Simulation summary

compound, symmetry, system, theory, remark, result
isolated Li⁰–K⁰ atom pair, -, "head-on approach along the lowest potential curve found, at the stated c.m. energy", scalar-relativistic r²SCAN, not checked against measurements, minimum internuclear distance at a collision energy of 1 eV 2.083 Å; minimum internuclear distance at a collision energy of 3 eV 1.660 Å; minimum internuclear distance at a collision energy of 10 eV 1.266 Å; minimum internuclear distance at a collision energy of 30 eV 0.967 Å; minimum internuclear distance at a collision energy of 100 eV 0.639 Å; minimum internuclear distance at a collision energy of 300 eV 0.4176 Å
InGaZnO₄ (indium gallium zinc oxide), "P2/m, No. 10", "Va_O-Va_O complex, no cation disorder, O site with first shell of 3 In + 1 Zn at mean distance 2.12 Å and O site with first shell of 3 In + 1 Zn at mean distance 2.12 Å, net spin moment 1 μB in charge state +1 and 0 μB in charge state 0, charge state 0 being a metastable configuration", DFT-r2SCAN, one charge is never the lowest (negative U); one charge would lose its carrier to a band; such values missed their lab check, "lattice relaxation energy in charge state +1, starting from the relaxed structure of charge state 0 1.08 eV; Huang–Rhys factor S for relaxation in charge state +1 from the geometry of charge state 0 57; effective phonon energy ħΩ in charge state +1, along the +1/0 configuration coordinate 15 meV; effective phonon energy ħΩ in charge state 0, along the +1/0 configuration coordinate 14 meV; FWHM at 0 K of the luminescence from hole capture by a centre of charge 0 0.38 eV"
quartz (silicon(IV) oxide), "P3₂21, No. 154", "Ge_Si-As_Si complex, charge 0, spin 1/2, about C1 symmetry, nucleus: As with 4 O at 1.73 to 1.86 Å, part of the defect and with the most spin", DFT-HSE06, this charge is never the stable one; the isotropic part lacks core polarization; in a test radical the isotropic part was over 25% off the all-electron value, smallest-magnitude principal value of the ⁷⁵As hyperfine tensor 3792 MHz; ⁷⁵As principal hyperfine coupling constant of intermediate magnitude 3849 MHz; ⁷⁵As hyperfine principal component Azz (largest in magnitude) 4061 MHz
reaction RuCp2(g) + 5 H2(g) → Ru(s) + 5 C2H4(g), -, -, rev-vdW-DF2, "this method missed its lab check, putting depositions too far uphill", ΔEel for the reaction -0.20 eV; reaction free energy at 200 °C with each gas at 1 bar 0.21 eV; reaction free energy at 300 °C with each gas at 1 bar 0.16 eV; reaction free energy at 400 °C with each gas at 1 bar 0.12 eV
interstitial Zn atom in sp²-bonded a-BN, -, "net charge +2, Fermi energy at midgap, cell average over ground-state sites", r²SCAN+rVV10 on r²SCAN geometries, not checked against measurements; the glass is a bond-switching model; the glass settled further in some cells, E_sol vs. bulk Zn 1.55 eV; dissolution energy with respect to a free Zn atom -0.13 eV
pristine monoclinic HfO₂(1̄11), -, "F atom (bonded to Hf of the surface) of reacted hexafluorobutadiene (split into C4F5 (on Hf and O) and F (on Hf)), adsorption density 0.76 nm⁻²", HSE06 ΔSCF on r²SCAN+rVV10 geometries, "its lab check passed, but had no case like this; other products may be lower", binding energy Eb of the fluorine 1s level with respect to the vacuum level of the surface without adsorbates (calibrated to one measured line) 688.66 eV
the aqueous cleavage of the Si-N bond of SiH3-NHSiH3 (a cluster model of hydrogen-rich nitride or polysilazane) by H3PO4, -, "3 further explicit waters, etchant at 1 mol/L, direct path with no adduct", ωB97M-V/C-PCM//B3LYP-D4, this method missed its lab check; ωB97M-V's Si-N barriers are far below those from measured etch rates, "free energy of activation ΔG_act (25 °C, max. rise from reactants or any prior minimum) 55.3 kJ mol⁻¹; lg(k/s⁻¹) per bond from Eyring theory at 25 °C and c(etchant) = 1 mol/L 3.1"
gas-phase reaction Ba(OAc)2 → Ba(OAc) + OAc, -, -, a collision-limit estimate on ωB97M(2)//PBE0-D3(BJ), not checked against measurements, log10 of the upper-bound first-order rate constant (s⁻¹) in the high-pressure limit at 200 °C -38.6; log10 of the upper-bound first-order rate constant (s⁻¹) in the high-pressure limit at 300 °C -28.6; log10 of the upper-bound first-order rate constant (s⁻¹) in the high-pressure limit at 400 °C -21.6
clean Mo(110), -, "Mo(CO)6 adsorbed on a full inhibitor layer of CF3COOH (bound by CF3COOH → C2OF3* + O* + ½ H2; 3.9 per nm²), 1.54 nm² surface unit cell", r²SCAN+rVV10, -, nearest-neighbor distance from the molecule's O to inhibitor F 2.81 Å; z-position of the precursor Mo relative to the top heavy atom of the undisturbed layer 2.0 Å; adsorbate net charge from Bader analysis 0.01 e
gas-phase reaction HfCl4 + SiH3OH → Hf(OSiH3)Cl3 + HCl, -, "second reactant: a molecular model of a lone silanol, in its smallest model; surface modeled: silica", ωB97M-V//ωB97X-D3(BJ), not checked against measurements, "enthalpy change from reactants to products at 298 K -16.1 kJ mol⁻¹; ΔG_rxn (100 °C, 1 bar) -16.6 kJ mol⁻¹; ΔG_rxn (200 °C, 1 bar) -15.9 kJ mol⁻¹; ΔG_rxn (300 °C, 1 bar) -15.1 kJ mol⁻¹; ΔG_rxn (400 °C, 1 bar) -14.4 kJ mol⁻¹"
W (wolfram), "Im3̄m, No. 229", "migration of a substitutional Cr impurity atom into a neighboring V_W, jump distance 2.74 Å, fractional displacement (0.5, 0.5, 0.5)", DFT-r2SCAN, not checked against measurements, energy barrier Eb 1.35 eV
the gas-phase dissociation WEtCl5 → WEtCl4 + Cl, -, -, PBE0-D3(BJ)//ωB97X-D3(BJ), not checked against measurements, bond dissociation energy D_0 1.98 eV
monoclinic zirconium(IV) oxide, "P2₁/c, No. 14", Ir_Zr, DFT-HSE06, -, luminescence band width at 300 K for capture of an electron by the defect with charge 0 0.61 eV
"H₂S adsorbed on H-terminated Si(110), with one H on each top Si atom", -, "adsorbed as the whole molecule, 0.80 per square nanometre", HSE06-D3//r²SCAN+rVV10, not checked against measurements, adsorbate binding energy Eb (more negative = stronger binding) -0.19 eV
"amorphous Si₃N₄ (NH₂: 4.3 nm⁻², NH: 4.3 nm⁻²)", -, "O atom (in C4H8O; bonded to C, and to Si of the surface) of reacted butanal (inserted into a surface Si-N bond), adsorption density 0.86 nm⁻²", PBEsol ΔSCF on r²SCAN+rVV10 geometries, "not checked against measurements; one small patch, and a learned potential made the glass; the surface is metastable, as it has a lower form; other products may be lower", core-level O 1s binding-energy shift (relative to O bonded to C in gaseous butanal) -2.89 eV
non-crystalline In-Zn oxide of metal composition In:Zn = 1:5, -, "Zn atom (with a share of the trapped electrons; neighbours O at 1.89, 1.92 and 2.05 Å; nearest metal Zn at 2.77 Å; 2.34 Å from the defect) at interstitial H (charge -1; as a hydroxyl; nearest metals Zn at 2.3 Å, Zn at 2.3 Å, In at 2.5 Å, Zn at 2.6 Å and Zn at 2.6 Å)", DFT-r2SCAN, "a learned potential made the glass; it may ionize in a larger cell; metals trap two of the electrons, and in HSE06 such forms are almost never as stable as charge +1; includes a lasting rearrangement of the glass", increase in s-electron count within the atomic sphere relative to the same atom without the defect 0.05